1. H at the Σ5 (001) twist grain boundary in bcc Mo, 1.01 solute atoms per nm²: RPBE (remark: the same calculation in r2SCAN missed its lab check) segregation energy at the most stable site, relative to the most stable site in bulk Mo (negative = bound) -0.87 eV